{"formula": "unsupported (110) nanosheet comprising 6 cationic layers of t-Hf0.5Zr0.5O2 (P42/nmc)", "case": "indexed on a 3.6 × 3.6 × 5.2 Å cell, Hf and Zr in alternate planes, at -3% biaxial strain, bare", "xc": "r²SCAN on r²SCAN+rVV10 geometries", "remark": "not checked against measurements; it may have no barrier to the lower form; only metastable", "surface energy (mean of both faces, relative to the equally strained crystal) [J/m2]": 1.68, "energy relative to the bulk monoclinic (P21/c) phase without strain [meV per cation]": 656.8, "magnitude of the difference between its faces' vacuum levels [eV]": 0.00}
{"formula": "free-standing rs-GaN(100) (bulk space group Fm-3m, thickness of 4 cation layers)", "case": "bare", "xc": "HSE06 on r²SCAN+rVV10 geometries", "remark": "not checked against measurements", "surface energy (mean of both faces) [J/m2]": 1.02, "energy relative to the bulk wurtzite (P63mc) phase [meV per cation]": 1251.5, "energy of the crystal that it was cut from relative to the bulk wurtzite (P63mc) phase [meV per cation]": 967.8, "magnitude of the difference between its faces' vacuum levels [eV]": 0.01}
{"formula": "unsupported (101) nanosheet comprising 5 cationic layers of t-ZrO2 (P42/nmc)", "case": "indexed on a 3.6 × 3.6 × 5.2 Å cell, with 4 × (O added as a peroxide) on each face per 45 Å² cell", "xc": "PBEsol on r²SCAN+rVV10 geometries", "remark": "not checked against measurements", "surface energy (mean of both faces, relative to the crystal and free O2 at 0 K) [J/m2]": 1.72, "energy relative to the bulk monoclinic (P21/c) phase and free O2 at 0 K [meV per cation]": 567.5, "energy of the crystal that it was cut from relative to the bulk monoclinic (P21/c) phase [meV per cation]": 78.7, "energy change from the bare film (per O added as a peroxide, taking up O2, negative if favorable) [eV]": 0.377, "magnitude of the difference between its faces' vacuum levels [eV]": 0.13}
{"formula": "substrate-free HfO2 film 5 cation layers thick, cut parallel to the (-111) plane of the monoclinic P21/c crystal", "case": "at +3% biaxial strain, bare", "xc": "PBEsol on r²SCAN+rVV10 geometries", "remark": "not checked against measurements", "surface energy (mean of both faces, relative to the equally strained crystal) [J/m2]": 1.29, "energy relative to the bulk monoclinic (P21/c) phase without strain [meV per cation]": 446.6, "energy of the equally strained crystal that it was cut from relative to the bulk monoclinic (P21/c) phase without strain [meV per cation]": 73.2, "magnitude of the difference between its faces' vacuum levels [eV]": 0.00}
{"formula": "free-standing θ-Al2O3(001) slab (C2/m) with 6 cation layers", "case": "indexed on a 11.8 × 2.9 × 5.6 Å cell, 2×1 cell, with 1 × (O replaced by 2 F) on each face per 34 Å² cell", "xc": "r²SCAN+rVV10", "remark": "not checked against measurements", "surface energy (mean of both faces, relative to the crystal and free HF and H2O at 0 K) [J/m2]": 1.00, "energy relative to the bulk α (corundum, R-3c) phase and free HF and H2O at 0 K [meV per cation]": 254.6, "energy of the crystal that it was cut from relative to the bulk α (corundum, R-3c) phase [meV per cation]": 76.9, "energy change from the bare film (per O replaced by 2 F, taking up HF and giving off H2O, negative if favorable) [eV]": -3.686, "magnitude of the difference between its faces' vacuum levels [eV]": 0.00, "change in ionisation energy from the bare film (from the bulk band edge, mean of both faces) [eV]": 0.44}
{"formula": "(100) slab in vacuum with 8 cation layers cleaved from bulk α-PbO2-type SnO2 (space group Pbcn)", "case": "indexed on a 4.7 × 5.7 × 5.2 Å cell, bare", "xc": "LDA on r²SCAN+rVV10 geometries", "remark": "not checked against measurements", "surface energy (mean of both faces) [J/m2]": 1.94, "energy relative to the bulk rutile (P42/mnm) phase [meV per cation]": 489.7, "energy of the crystal that it was cut from relative to the bulk rutile (P42/mnm) phase [meV per cation]": 36.8, "magnitude of the difference between its faces' vacuum levels [eV]": 0.00}
{"formula": "TaSi2 (tantalum disilicide)", "sg": "P6422, hexagonal", "case": "(10-10) surface plane, outer planes as cut: Si/Ta2/Si/Si2 at depths of 0.0/0.8/1.5/2.2 Å", "xc": "r²SCAN+rVV10//rev-vdW-DF2", "remark": "not checked against measurements", "surface energy (at mid-range chemical potentials) [J/m2]": 3.02}
{"formula": "a free-standing (100) film of 6 cation layers cut from brookite (Pbca) TiO2", "case": "indexed on a 9.2 × 5.4 × 5.1 Å cell, with 1 × (O replaced by 2 Cl) on each face per 28 Å² cell", "xc": "r²SCAN on r²SCAN+rVV10 geometries", "remark": "not checked against measurements", "surface energy (mean of both faces, relative to the crystal and free HCl and H2O at 0 K) [J/m2]": 0.79, "energy change from the bare film (per O replaced by 2 Cl, taking up HCl and giving off H2O, negative if favorable) [eV]": -0.629, "magnitude of the difference between its faces' vacuum levels [eV]": 0.00}
{"formula": "CoSi (cobalt monosilicide)", "sg": "P213, cubic", "case": "(310) surface plane, outer planes as cut: Si/Co/Si/Co at depths of 0.0/0.1/0.4/0.6 Å", "xc": "optB88-vdW//rev-vdW-DF2", "remark": "not checked against measurements", "surface energy [J/m2]": 2.38}
{"formula": "a free-standing (010) film of 10 cation layers cut from β (C2/m) Ga2O3", "case": "indexed on a 12.2 × 3.0 × 5.8 Å cell, with 2 × (O replaced by 2 F) on each face per 69 Å² cell", "xc": "r²SCAN+rVV10", "remark": "not checked against measurements", "surface energy (mean of both faces, relative to the crystal and free HF and H2O at 0 K) [J/m2]": 0.83, "energy relative to the bulk β (C2/m) phase and free HF and H2O at 0 K [meV per cation]": 179.4, "energy change from the bare film (per O replaced by 2 F, taking up HF and giving off H2O, negative if favorable) [eV]": -2.049, "magnitude of the difference between its faces' vacuum levels [eV]": 0.51}
{"formula": "a free-standing (001) film of 4 cation layers cut from α-PbO2-type (Pbcn) GeO2", "case": "indexed on a 4.3 × 5.3 × 4.8 Å cell, bare", "xc": "r²SCAN+rVV10", "remark": "not checked against measurements; it may have no barrier to the lower form; only metastable", "surface energy (mean of both faces) [J/m2]": 1.99, "energy relative to the bulk rutile (P42/mnm) phase [meV per cation]": 810.7, "energy above the lowest structure found for this film [meV per cation]": 53, "magnitude of the difference between its faces' vacuum levels [eV]": 0.00}
{"formula": "free-standing rs-MgO(100) (bulk space group Fm-3m, thickness of 7 cation layers)", "case": "3×3 cell, bare", "xc": "LDA on r²SCAN+rVV10 geometries", "remark": "not checked against measurements", "surface energy (mean of both faces) [J/m2]": 1.20, "energy relative to the bulk rock salt (Fm-3m) phase [meV per cation]": 187.2, "magnitude of the difference between its faces' vacuum levels [eV]": 0.00}
{"formula": "Ni2Si (dinickel silicide)", "sg": "Pnma, orthorhombic", "case": "(001) surface plane, outer planes as cut: Ni/Si/Ni/Ni at depths of 0.0/0.4/1.0/1.7 Å, axes: 5.0 × 3.7 × 7.0 Å", "xc": "r²SCAN+rVV10//rev-vdW-DF2", "remark": "not checked against measurements", "surface energy [J/m2]": 2.60}
{"formula": "PtSi", "sg": "Pnma", "case": "(101) surface, outer planes as cut: Pt/Pt/Pt2/Si at depths of 0.0/0.1/1.6/1.8 Å, axes: 5.7 × 3.6 × 6.0 Å", "xc": "rev-vdW-DF2", "remark": "not checked against measurements", "surface energy (at mid-range chemical potentials) [J/m2]": 2.75, "surface energy (Si-poor limit) [J/m2]": 2.46, "surface energy (Si-rich limit) [J/m2]": 3.03}
{"formula": "MoSi2 (molybdenum disilicide)", "case": "(3 2 -1) face, C11b structure, unreconstructed, vicinal to (110), third lowest-energy edge termination in PBEsol at midway chemical potentials, whose least coordinated atom is Mo with 5 neighbours, with 1 fewer Si atom per period than the crystal and its terraces would have", "xc": "DFT (PBEsol)", "remark": "not checked against measurements", "surface energy (chemical potentials midway between the pure elements' limits) [J/m2]": 2.97}
{"formula": "NiSi2 (nickel disilicide)", "case": "(221) surface plane, fluorite structure, unreconstructed, terrace ending in a whole Si-Ni-Si layer, vicinal to (111), second lowest-energy edge termination in PBEsol at midway chemical potentials, whose least coordinated atom is Ni with 4 neighbours, with 1 fewer Si atom per period than the crystal and its terraces would have", "xc": "LDA on rescaled PBEsol geometries", "remark": "not checked against measurements", "surface energy (chemical potentials midway between the pure elements' limits) [J/m2]": 1.58}